Calculations on LaBaSb2Se6 (No. 14) with r²SCAN+rVV10 yield an absolute value of eQV_zz/h at the lanthanum nucleus of 23.6 MHz and a highest zero-field quadrupole resonance frequency of the La nuclei of 4.54 MHz. Calculations on AgK2RbO2 (No. 58) with r2SCAN yield an absolute value of eQV_zz/h at the oxygen nucleus of 5.15 MHz and a highest zero-field quadrupole resonance frequency of the O nuclei of 1.52 MHz.